Simulation summary

Task: estimate the r²SCAN result for Ag6Cd intermetallic (R-3).
Answer: crystallographic density D_x 10.13 g/cm³, ΔE vs. competing phases 41 meV atom⁻¹, cohesive energy 2.60 eV per atom and density of states at the Fermi energy 0.28 per eV per atom

Q: What does r²SCAN+rVV10 give for HfMoTc intermetallic (Cmcm)?
A: The total magnetic moment per atom is 0.00 μB/atom.

In experiments on TaTe2 (C2/m), the density is 9.4 g/cm³.
Task: estimate the r²SCAN+D4 result for monoclinic TaTe2 (C2/m).
Answer: crystallographic density D_x 8.92 g/cm³, ΔE vs. competing phases -41 meV atom⁻¹ and density of states at the Fermi energy 0.35 per eV per atom

Task: estimate the derived from first-order quasi-harmonic phonons in HSE06 (with r²SCAN's k-mesh correction) result for CdCN2 (R-3m).
Answer: thermoelastic relaxation strength at 300 K (HSE06) 16.47 parts per thousand

Task: estimate the r²SCAN result for HoFeC2 (Amm2).
Answer: ΔH_f -0.30 eV per atom

Q: What does the Boltzmann equation for a metal (r²SCAN, scaled by Ziman's formula, with PBEsol's spin-orbit correction) give for Zr3CBi (Cmcm)?
A: The phonon-limited resistivity at 77 K from the Ziman formula (r2SCAN, including any spin-orbit correction) is 7.89 uOhm cm.

Q: What does r²SCAN give for Sc2BiSe (scandium bismuth selenide) (P63/mmc)?
A: The total magnetic moment per atom is 0.00 μB/atom.

Task: estimate the linear response in r²SCAN result for Pd3Se2 (palladium selenide) (R32).
Answer: electron-phonon coupling constant λ 0.25